Within r2SCAN, Ce_Si in alpha-Si3N4 (space group P31c, #159) (substitutional on Wyckoff letter c (multiplicity 6), nitrogen coordination number 4, mean neighbour distance 1.74 Å) is found to have a distance from the Ce atom to its nearest neighbour, N (charge +1) of 2.06 Å, a displacement of the Ce atom from the lattice site (charge +1) of 0.39 Å, a distance from the Ce atom to its nearest neighbour, N (charge 0) of 2.10 Å, a displacement of the Ce atom from the lattice site (charge 0) of 0.28 Å, a distance from the Ce atom to its nearest neighbour, N (charge -1) of 2.28 Å and a displacement of the Ce atom from the lattice site (charge -1) of 2.16 Å.